Calculated properties

Crystal & Space group & System & Functional & Anisotropic Migdal–Eliashberg critical temperature T$_c$ (r²SCAN, SOC-corrected where applicable) [K] \\
\hline
Tc3N & P-3m1 & spin-orbit: if heavy & anisotropic Eliashberg theory in r²SCAN & 7.3 \\
Y$_2$NiBe$_2$Si & Pmm2 & spin-orbit: if heavy & anisotropic Eliashberg theory in r²SCAN & 0.9 \\
CaF2-type CoSi$_2$ & - & spin-orbit: if heavy & anisotropic Eliashberg theory in r²SCAN & 0.5 \\
ScNb$_4$MoB$_{12}$ & P6/mmm & spin-orbit: if heavy & anisotropic Eliashberg theory in r²SCAN & 21.7 \\
InMoN$_2$ & P3m1 & spin-orbit: if heavy & anisotropic Eliashberg theory in r²SCAN & 8.1 \\
Pd$_3$Se$_2$ & R32 & - & anisotropic Eliashberg theory in r²SCAN & 0.0 \\
Nb$_3$Cu & P4/nmm & spin-orbit: if heavy & anisotropic Eliashberg theory in r²SCAN & 5.4 \\
MnP-type PdGe & Pnma & - & anisotropic Eliashberg theory in r²SCAN & 0.0 \\